Computed values

crystal & case & functional & remark & result \\
\hline
gaseous WOI & name: iodooxotungsten & G0W0@ωB97X-D3(BJ)//ωB97X-D3(BJ) & not checked against measurements & binding energy of occupied level 13 (counted from the highest, with levels of like energy grouped) 28.5 eV \\
gaseous OsI & name: osmium monoiodide & G0W0@ωB97X-D3(BJ)//ωB97X-D3(BJ) & not checked against measurements & binding energy of occupied level 13 (counted from the highest, with levels of like energy grouped) 20.7 eV \\
gaseous W(NMe2) & name: (dimethylamido)tungsten & G0W0@ωB97X-D3(BJ)//ωB97X-D3(BJ) & not checked against measurements & binding energy of occupied level 13 (counted from the highest, with levels of like energy grouped) 23.4 eV; binding energy of occupied level 14 (counted from the highest, with levels of like energy grouped) 27.9 eV \\
gaseous Mo(C2Me2)(CO)5 & name: (2-butyne)pentacarbonylmolybdenum & G0W0@ωB97X-D3(BJ)//ωB97X-D3(BJ) & not checked against measurements & binding energy of occupied level 13 (counted from the highest, with levels of like energy grouped) 16.1 eV; binding energy of occupied level 14 (counted from the highest, with levels of like energy grouped) 16.8 eV; binding energy of occupied level 15 (counted from the highest, with levels of like energy grouped) 18.0 eV; binding energy of occupied level 16 (counted from the highest, with levels of like energy grouped) 18.5 eV; binding energy of occupied level 17 (counted from the highest, with levels of like energy grouped) 18.9 eV; binding energy of occupied level 18 (counted from the highest, with levels of like energy grouped) 22.5 eV \\
gaseous Ir(C2H4)2 & name: bis(ethylene)iridium & G0W0@ωB97X-D3(BJ)//ωB97X-D3(BJ) & not checked against measurements & binding energy of occupied level 13 (counted from the highest, with levels of like energy grouped) 16.0 eV; binding energy of occupied level 14 (counted from the highest, with levels of like energy grouped) 19.5 eV; binding energy of occupied level 15 (counted from the highest, with levels of like energy grouped) 24.2 eV; binding energy of occupied level 16 (counted from the highest, with levels of like energy grouped) 24.5 eV \\
gaseous AlCl(NHtBu) & name: (tert-butylamido)chloroaluminium & G0W0@ωB97X-D3(BJ)//ωB97X-D3(BJ) & not checked against measurements & binding energy of occupied level 13 (counted from the highest, with levels of like energy grouped) 15.6 eV; binding energy of occupied level 14 (counted from the highest, with levels of like energy grouped) 15.9 eV; binding energy of occupied level 15 (counted from the highest, with levels of like energy grouped) 16.3 eV; binding energy of occupied level 16 (counted from the highest, with levels of like energy grouped) 18.6 eV; binding energy of occupied level 17 (counted from the highest, with levels of like energy grouped) 22.6 eV; binding energy of occupied level 18 (counted from the highest, with levels of like energy grouped) 24.2 eV \\
gaseous Mo(PMe3)2 & name: bis(trimethylphosphine)molybdenum & G0W0@ωB97X-D3(BJ)//ωB97X-D3(BJ) & not checked against measurements & binding energy of occupied level 13 (counted from the highest, with levels of like energy grouped) 15.3 eV; binding energy of occupied level 14 (counted from the highest, with levels of like energy grouped) 17.7 eV; binding energy of occupied level 15 (counted from the highest, with levels of like energy grouped) 22.4 eV; binding energy of occupied level 16 (counted from the highest, with levels of like energy grouped) 24.3 eV \\
gaseous Ta(NEt2)3 & name: tris(diethylamido)tantalum & G0W0@ωB97X-D3(BJ)//ωB97X-D3(BJ) & not checked against measurements & binding energy of occupied level 13 (counted from the highest, with levels of like energy grouped) 14.2 eV; binding energy of occupied level 14 (counted from the highest, with levels of like energy grouped) 14.3 eV; binding energy of occupied level 15 (counted from the highest, with levels of like energy grouped) 15.3 eV; binding energy of occupied level 16 (counted from the highest, with levels of like energy grouped) 15.7 eV; binding energy of occupied level 17 (counted from the highest, with levels of like energy grouped) 15.9 eV; binding energy of occupied level 18 (counted from the highest, with levels of like energy grouped) 16.3 eV \\
gaseous Fe(O2CH) & name: (formato)iron & G0W0@ωB97X-D3(BJ)//ωB97X-D3(BJ) & not checked against measurements; a ground state's spin is unsure & binding energy of occupied level 13 (counted from the highest, with levels of like energy grouped) 16.0 eV; binding energy of occupied level 14 (counted from the highest, with levels of like energy grouped) 16.4 eV; binding energy of occupied level 15 (counted from the highest, with levels of like energy grouped) 16.9 eV; binding energy of occupied level 16 (counted from the highest, with levels of like energy grouped) 17.2 eV; binding energy of occupied level 17 (counted from the highest, with levels of like energy grouped) 17.5 eV; binding energy of occupied level 18 (counted from the highest, with levels of like energy grouped) 20.6 eV \\
gaseous Pt(C2H4)(CO)3 & name: tricarbonyl(ethylene)platinum & G0W0@ωB97X-D3(BJ)//ωB97X-D3(BJ) & not checked against measurements & binding energy of occupied level 13 (counted from the highest, with levels of like energy grouped) 24.8 eV; binding energy of occupied level 14 (counted from the highest, with levels of like energy grouped) 34.8 eV \\
gaseous CoF(iPr-amd) & name: (N,N'-diisopropylacetamidinato)fluorocobalt & G0W0@ωB97X-D3(BJ)//ωB97X-D3(BJ) & not checked against measurements & binding energy of occupied level 13 (counted from the highest, with levels of like energy grouped) 12.5 eV; binding energy of occupied level 14 (counted from the highest, with levels of like energy grouped) 12.5 eV; binding energy of occupied level 15 (counted from the highest, with levels of like energy grouped) 12.5 eV; binding energy of occupied level 16 (counted from the highest, with levels of like energy grouped) 12.5 eV; binding energy of occupied level 17 (counted from the highest, with levels of like energy grouped) 12.7 eV; binding energy of occupied level 18 (counted from the highest, with levels of like energy grouped) 12.7 eV \\
gaseous PMe2(iPr) & name: isopropyldimethylphosphine & G0W0@ωB97X-D3(BJ)//ωB97X-D3(BJ) & not checked against measurements & binding energy of occupied level 13 (counted from the highest, with levels of like energy grouped) 22.3 eV; binding energy of occupied level 14 (counted from the highest, with levels of like energy grouped) 23.4 eV; binding energy of occupied level 15 (counted from the highest, with levels of like energy grouped) 25.1 eV \\